compound & space group & method & result \\
\hline
BaZnBe2F8 & C2/m & DFT (r2SCAN) & V$_{zz}$ at the Ba nucleus -15.0 ×10²¹ V/m²; η$_Q$(Ba) 0.23; Ba quadrupolar coupling magnitude 85.5 MHz; highest Ba NQR frequency 43.1 MHz; V$_{zz}$ at the Zn nucleus -4.65 ×10²¹ V/m²; η$_Q$(Zn) 0.38 \\
CPRu$_2$Tb & Cmcm & DFT (r2SCAN) & V$_{zz}$ at the Ru nucleus 5.09 ×10²¹ V/m²; η$_Q$(Ru) 0.87; Ru quadrupolar coupling magnitude 56.6 MHz; highest Ru NQR frequency 15.3 MHz; V$_{zz}$ at the C nucleus -2.84 ×10²¹ V/m²; η$_Q$(C) 0.38 \\